DFT results

Task: estimate the DFT (PBE) result for GdHS (#194).
Answer: ΔE_f -1.54 eV per atom

Q: What does DFT (PBE) give for Li2SrSiS4 (#121)?
A: The ΔE_f is -1.39 eV per atom.

Q: What does DFT (r2SCAN) give for Li4BeO3 (#66)?
A: The ΔE_f is -2.17 eV per atom.

Q: What does DFT (PBE) give for CsKSe (#62)?
A: The ΔE_f is -1.10 eV per atom.